Formula	Space group	Functional	Remark	ω_max(Γ) [1/cm]
NbCo	Pm-3m	GGA-PBEsol	without LO-TO splitting	183
monoclinic SnHgSe2	Cm	PBE+D3(BJ)	without LO-TO splitting	207